- Au<sub>4</sub>Sn<sub>2</sub>Bi<sub>3</sub> (space group C2/m, monoclinic): vdW-DF-cx density of states N(E) averaged over approximately E<sub>F</sub> ± 0.2 eV 0.483 states/eV per atom